Within r2SCAN, a neutral vacancy on the Cu sublattice in trigonal RhCu7Al6 (space group P3m1, No. 156) is found to have a vacancy-induced change in total magnetic moment of 0.00 μB. A neutral vacancy on the S sublattice in monoclinic SrPb2S3 (space group C2/m, No. 12) was studied in r2SCAN+rVV10, where its vacancy-induced change in total magnetic moment equals 0.00 μB. A neutral C vacancy in LaCr4C4 (space group I4/m) was studied in r2SCAN, where its vacancy-induced change in total magnetic moment equals 1.88 μB. Within r2SCAN, a neutral vacancy on the O sublattice in cubic CaZn3Ti4O12 (space group Im-3, No. 204) is found to have a vacancy-induced change in total magnetic moment of 0.00 μB.